Calculated properties

| crystal | symmetry | case | theory | remark | result |
|---|---|---|---|---|---|
| CuO12Ru2Sr6 | C2/m, no. 12 | absolute temperature 300 K | r²SCAN | - | phonon frequency below which 50% of the heat is carried for a grain size of 100 nm 68 1/cm; phonon frequency below which 90% of the heat is carried for a grain size of 100 nm 328 1/cm |
| Ba4P2Pd | I-42d, no. 122 | - | r²SCAN+rVV10 and r²SCAN | signs depend on the cell's orientation | piezoelectric constant e14 -0.08 C m⁻²; piezoelectric constant e36 0.27 C m⁻² |